Computed values

A neutral Zr-on-Hf antisite (13-fold site) in Hf3ZrRh2 (P4/mmm) (24-atom cell, from the pure elements) was studied in r²SCAN, where its E_form equals 0.03 eV.